Computed values

nitrided SiO2 on the polar faces of 4H-SiC, Si atom (bonded to 3 O at 1.64 to 1.65 Å and 1 Si at 2.48 Å; 1.4 Å from the defect's centre; 5.4 Å into the amorphous SiO2 from the interface at the C face (000-1) of 4H-SiC) at an O vacancy (charge 0; 4.3 Å into the amorphous SiO2 from the interface at the C face (000-1) of 4H-SiC) in a stack; r²SCAN ΔSCF on HSE06 geometries (remark: atoms' shifts narrowly missed their lab check; one small model of the interface; the frozen core made Si's shifts 12% too large in test molecules); Si 2p BE shift vs. the same atom without the defect: -0.69 eV
SiO<sub>2</sub>-covered Si(111), Si atom (bonded to 4 O at 1.59 to 1.75 Å; 2.3 Å from the defect's centre; 1.8 Å into the amorphous SiO2 from the interface) at interstitial H (charge +1; 1.4 Å into the amorphous SiO2 from the interface) in a stack; PBEsol ΔSCF on HSE06 geometries (remark: atoms' shifts narrowly missed their lab check; one small model of the interface; the frozen core made Si's shifts 12% too large in test molecules; includes this model's interface dipole); Si 2p CLS vs. the average BE inside defect-free Si: 4.35 eV; ΔE<sub>init</sub>(Si 2p) relative to the mean binding energy inside the defect-free Si: 2.51 eV; final-state shift ΔE<sub>FS</sub>(Si 2p) from the mean line inside defect-free Si: 1.84 eV